Calculated properties

## Rh₂BaS₆ (#162)
HSE06 results
calculated band gap: 0.0 eV

## Ga2BNAs2 (P3m1)
r2SCAN results
calculated band gap: 0.0 eV